When an O atom (bonded to 2 In and 2 Zn; 2.54 Å from the defect) at an O vacancy (charge +2; the missing O was bonded to 1 In, 1 Ga and 1 Zn; nearest metals In at 2.2 Å, Zn at 2.7 Å, Ga at 2.8 Å, Zn at 3.0 Å and Zn at 3.2 Å) in a-InGaZnO4 at a low density of 5.24 g/cm³ is calculated with r2SCAN (remark: not checked against measurements; a learned potential made the glass; without the cell's charged background, about 0.2 eV higher per unit of positive charge; with the core hole its sign may differ), the initial-state O 1s core-level shift (CLS) from the mean O binding energy in the defect-free film is 0.26 eV and the change in the atom's initial-state O 1s binding energy on introducing the defect is 0.46 eV. We ran r2SCAN on an O atom (bonded to 2 Ga and 1 Zn; 3.58 Å from the defect) at interstitial H (charge -1; as a hydroxyl; nearest metals Zn at 2.3 Å, Ga at 2.3 Å, Ga at 2.5 Å, Ga at 3.2 Å and Zn at 3.3 Å) in amorphous oxide of Ga and Zn in the atomic ratio 1:1 (remark: not checked against measurements; a learned potential made the glass; it may ionize in a larger cell; metals trap two of the electrons, and in HSE06 such forms are almost never as stable as charge +1; includes a lasting rearrangement of the glass; without the cell's charged background, about 0.2 eV higher per unit of positive charge; with the core hole its sign may differ) and found that its initial-state O 1s core-level shift (CLS) from the mean O binding energy in the defect-free film is -0.24 eV and its change in the atom's initial-state O 1s binding energy on introducing the defect is 0.11 eV. When an O atom (bonded to 1 In, 1 Ga and 2 Zn; 2.49 Å from the defect) at interstitial H (charge -1; as H on metal; nearest metals Zn at 1.7 Å, Zn at 1.8 Å, In at 2.6 Å, In at 2.9 Å and Ga at 3.0 Å) in In-Ga-Zn oxide (amorphous, 5:1:6 metal atomic ratio) is calculated with r2SCAN (remark: not checked against measurements; a learned potential made the glass; usually not the lowest form at this charge; without the cell's charged background, about 0.2 eV higher per unit of positive charge; with the core hole its sign may differ), the initial-state O 1s core-level shift (CLS) from the mean O binding energy in the defect-free film is 0.37 eV and the change in the atom's initial-state O 1s binding energy on introducing the defect is -0.17 eV. When an O atom (bonded to 2 Ga and 1 Zn; 3.84 Å from the defect) at interstitial H (charge -1; as H on metal; nearest metals In at 1.8 Å, Zn at 2.0 Å, In at 2.8 Å, Ga at 2.9 Å and Zn at 3.2 Å) in In-Ga-Zn oxide (amorphous, 1:3:2 metal atomic ratio) is calculated with r2SCAN (remark: not checked against measurements; a learned potential made the glass; usually not the lowest form at this charge; without the cell's charged background, about 0.2 eV higher per unit of positive charge; with the core hole its sign may differ), the initial-state O 1s core-level shift (CLS) from the mean O binding energy in the defect-free film is -0.33 eV and the change in the atom's initial-state O 1s binding energy on introducing the defect is 0.02 eV. When an O atom (bonded to 2 In and 1 Ga; 3.35 Å from the defect) at interstitial H (charge +1; as a hydroxyl; nearest metals Zn at 2.5 Å, Ga at 2.5 Å, In at 2.6 Å, In at 2.8 Å and In at 2.9 Å) in In-Ga-Zn oxide (amorphous, 3:1:2 metal atomic ratio) is calculated with r2SCAN (remark: not checked against measurements; a learned potential made the glass; without the cell's charged background, about 0.2 eV higher per unit of positive charge; with the core hole its sign may differ), the initial-state O 1s core-level shift (CLS) from the mean O binding energy in the defect-free film is 0.23 eV and the change in the atom's initial-state O 1s binding energy on introducing the defect is -0.11 eV. When an O atom (bonded to 3 In and 1 Zn; to 3 In without the defect; 2.49 Å from the defect) at an O vacancy holding one H (charge -1; as H on metal; the missing O was bonded to 3 In; nearest metals Ga at 1.6 Å, In at 2.1 Å, In at 2.1 Å, In at 2.2 Å and In at 3.9 Å) in amorphous In-Ga-Zn oxide (In:Ga:Zn = 10:1:1) is calculated with r2SCAN (remark: not checked against measurements; a learned potential made the glass; it may ionize in a larger cell; metals trap two of the electrons, and in HSE06 such forms are almost never as stable as charge +1; without the cell's charged background, about 0.2 eV higher per unit of positive charge; with the core hole its sign may differ), the initial-state O 1s core-level shift (CLS) from the mean O binding energy in the defect-free film is 0.22 eV and the change in the atom's initial-state O 1s binding energy on introducing the defect is 0.20 eV. When an O atom (bonded to 2 In and 1 Zn; 2.12 Å from the defect) at interstitial H (charge +1; as a hydroxyl; nearest metals Ga at 2.5 Å, Zn at 2.6 Å, In at 2.8 Å, In at 2.8 Å and In at 3.0 Å) in In-Ga-Zn oxide (amorphous, 2:2:1 metal atomic ratio) is calculated with r2SCAN (remark: not checked against measurements; a learned potential made the glass; without the cell's charged background, about 0.2 eV higher per unit of positive charge; with the core hole its sign may differ), the initial-state O 1s core-level shift (CLS) from the mean O binding energy in the defect-free film is 0.09 eV and the change in the atom's initial-state O 1s binding energy on introducing the defect is 0.20 eV. We ran r2SCAN on an O atom (neighbours Ga at 1.89 Å (which has 4 O), Zn at 2.02 Å (4 O), In at 2.27 Å (6 O), In at 2.35 Å (6 O)) in In-Ga-Zn oxide (amorphous, 2:1:1 metal atomic ratio) (pristine, quenched model 6) (remark: not checked against measurements; a learned potential made the glass) and found that its initial-state O 1s core-level shift (CLS) from the mean O binding energy in the defect-free film is 0.05 eV.